Computed values

crystal, system, method, remark, "E_ads − E_ads(clean surface), positive if weaker [eV]"
atomic N adsorbed on Rh(111) precovered with 1.3 hfac per nm², "1.57 nm² cell, hfac: hexafluoroacetylacetonate", optB88-vdW//rev-vdW-DF2, the same calculation in rev-vdW-DF2 missed its lab check on clean surfaces; the clean surface's cell may differ in width, 0.03
Cu(dmap)2 adsorbed on Al-terminated θ-CuAl2(001) precovered with 2.7 C2H5 per nm², "1.83 nm² cell, dmap: 1-dimethylamino-2-propoxide", r2SCAN+rVV10//rev-vdW-DF2, the same calculation in rev-vdW-DF2 missed its lab check on clean surfaces; the surface itself rearranges; an adsorbed state may be short-lived; a bond is so stretched that an adsorbate may be little more than its pieces, -0.07